DFT results

PBE0-D3(BJ)//ωB97X-D3(BJ) gives the gas-phase dissociation Ir(acac)(C4H6) → Ir(acac) + 1,3-C4H6 (acac: acetylacetonato, ligand: butadiene) (remark: not checked against measurements) a 0 K bond dissociation energy of 4.24 eV. r²SCAN+rVV10 predicts that an inhibitor layer of isopropanol (bound by iPrOH → C3H7O* + H*, opening a bond of the surface) on a-SiO2 with a surface OH coverage of 4.1 per nm² (1.45 nm² surface unit cell, packing density 0.7 molecules/nm²) (remark: one patch of a glass that a learned potential made; sensitive to the site; the slab has a lower form; this layer may not form) has a fraction of the surface shadowed by the molecules' van der Waals spheres of 0.16, a D_max of the openings in the layer of 10.8 Å and a mean z_top of the molecules above the surface of 2.8 Å.